- tetragonal Ti2ReB2 (titanium rhenium boride) in P4/mbm, #127: DFT (r2SCAN) worst-axis ρ0λ 29.4 ×10⁻¹⁶ Ω m²
- Y5Sn3Ge in P63/mcm: DFT (r2SCAN) worst-axis ρ0λ 58.5 ×10⁻¹⁶ Ω m²
- monoclinic Mg3Mn4S8 (magnesium manganese sulfide) in C2/m, #12: DFT (r2SCAN) worst-axis ρ0λ 67.4 ×10⁻¹⁶ Ω m², transport spin polarization 100 %
- hexagonal Y3IrPtAgIn3 in P-6, #174: DFT (r2SCAN) worst-axis ρ0λ 27.0 ×10⁻¹⁶ Ω m²
- tetragonal Ti6C2N in P42/mnm, #136: DFT (r2SCAN) worst-axis ρ0λ 14.5 ×10⁻¹⁶ Ω m²
- orthorhombic SrAg2BSe4 in I222, #23: DFT (r2SCAN) worst-axis ρ0λ 42.0 ×10⁻¹⁶ Ω m²
- orthorhombic Ta6Mo5Zn intermetallic in Immm, #71: DFT (r2SCAN) worst-axis ρ0λ 15.3 ×10⁻¹⁶ Ω m²
- monoclinic VFe2Ni6 intermetallic in C2/m, #12: DFT (r2SCAN) worst-axis ρ0λ 16.6 ×10⁻¹⁶ Ω m², transport spin polarization 38 %
- Ti2Cr3Si in P63/mmc: DFT (r2SCAN) worst-axis ρ0λ 11.3 ×10⁻¹⁶ Ω m²
- tetragonal Ba2ZnGa3Ge4 (barium zinc gallium germanide) in P-4m2, #115: DFT (r2SCAN) worst-axis ρ0λ 161 ×10⁻¹⁶ Ω m²
- tetragonal CaRh2B2 (calcium rhodium boride) in I4/mmm, #139: DFT (r2SCAN) worst-axis ρ0λ 91.7 ×10⁻¹⁶ Ω m²
- orthorhombic Sr3Pd2Ag9 intermetallic in Immm, #71: DFT (r2SCAN) worst-axis ρ0λ 20.2 ×10⁻¹⁶ Ω m²
- orthorhombic ScMgGa2 intermetallic in Cmcm, #63: DFT (r2SCAN) worst-axis ρ0λ 19.5 ×10⁻¹⁶ Ω m²
- ZrNiZn in P-62m: DFT (r2SCAN) worst-axis ρ0λ 16.9 ×10⁻¹⁶ Ω m²
- orthorhombic La6Ir4Ag intermetallic in Cmcm, #63: DFT (r2SCAN) worst-axis ρ0λ 49.9 ×10⁻¹⁶ Ω m²
- monoclinic NbV3W intermetallic in C2/m, #12: DFT (r2SCAN) worst-axis ρ0λ 8.94 ×10⁻¹⁶ Ω m², transport spin polarization -2 %
- CrZn2Ga in P4/mmm: DFT (r2SCAN) worst-axis ρ0λ 19.8 ×10⁻¹⁶ Ω m²
- Sr2NiGe2 in C2/m: DFT (r2SCAN) worst-axis ρ0λ 53.6 ×10⁻¹⁶ Ω m²
- trigonal CaAgZn2Ga2 intermetallic in P-3m1, #164: DFT (r2SCAN) worst-axis ρ0λ 20.2 ×10⁻¹⁶ Ω m²
- EuAgSb in P63/mmc: r2SCAN+rVV10 worst-axis ρ0λ 165 ×10⁻¹⁶ Ω m², transport spin polarization 100 %
- monoclinic CaPt3Ga6 intermetallic in P21/m, #11: DFT (r2SCAN) worst-axis ρ0λ 39.1 ×10⁻¹⁶ Ω m²
- hexagonal La3Pd2ZnIn3 intermetallic in P-62m, #189: DFT (r2SCAN) worst-axis ρ0λ 42.6 ×10⁻¹⁶ Ω m²
- Y6PdSe5 in C2/m: DFT (r2SCAN) worst-axis ρ0λ 60.5 ×10⁻¹⁶ Ω m²
- orthorhombic Fe2CuGe2 (iron copper germanide) in Pmma, #51: DFT (r2SCAN) worst-axis ρ0λ 38.6 ×10⁻¹⁶ Ω m²